Computed values

Within LAK on r²SCAN geometries, an O atom (bonded to 2 Ga and 2 Zn; to 1 Ga and 2 Zn without the defect; 3.53 Å from the defect) at an O vacancy (charge 0; the missing O was bonded to 2 Ga and 2 Zn; nearest metals Ga at 1.4 Å, Zn at 1.6 Å, Zn at 2.3 Å, Ga at 2.4 Å and Zn at 3.5 Å) in amorphous InGaZnO4 (remark: such values missed their lab check; a learned potential made the glass) is found to have a ¹⁷O quadrupolar coupling constant C_Q of -2.92 MHz.

An O atom (bonded to 4 Zn; 3.39 Å from the defect) at interstitial H (charge -1; as a hydroxyl; nearest metals Zn at 2.4 Å, Zn at 2.4 Å, Zn at 2.6 Å, Zn at 2.6 Å and Zn at 2.7 Å) in amorphous Ga-Zn-O with Ga:Zn = 1:5 was studied in DFT-r2SCAN (remark: such values missed their lab check; a learned potential made the glass; metals trap two of the electrons, and in HSE06 such forms are almost never as stable as charge +1; includes a lasting rearrangement of the glass), where its ¹⁷O quadrupolar coupling constant C_Q equals 4.39 MHz and its electric-field-gradient (EFG) asymmetry η equals 0.16.

Within DFT-r2SCAN, an O atom (bonded to 4 In at 2.12 to 2.22 Å) in amorphous In2O3 (defect-free, quenched sample 2) (remark: such values missed their lab check; a learned potential made the glass) is found to have a ¹⁷O quadrupolar coupling constant C_Q of -2.11 MHz and an electric-field-gradient (EFG) asymmetry η of 0.34.

An O atom (bonded to 3 In and 1 Zn at 2.10 to 2.25 Å) in amorphous InGaZnO_x (In/Ga/Zn molar ratio 4/1/1) (quenched, defect-free, sample ID 4) was studied in DFT-r2SCAN (remark: such values missed their lab check; a learned potential made the glass), where its ¹⁷O quadrupolar coupling constant C_Q equals 2.62 MHz and its electric-field-gradient (EFG) asymmetry η equals 0.82.